r²SCAN predicts that Fe2NiB (I-4) has a volume of 9.7 Å³/atom.
G0W0 from r²SCAN predicts that V3Sb (#221) has a lifetime of electrons at 2 eV by G0W0 of 4.2 fs, an inelastic mean free path of electrons at 2 eV by G0W0 of 1.0 nm, an inelastic mean free path of electrons at 5 eV by G0W0 of 0.9 nm, a lifetime of holes at 2 eV by G0W0 of 3.7 fs and an inelastic mean free path of holes at 2 eV by G0W0 of 1.0 nm.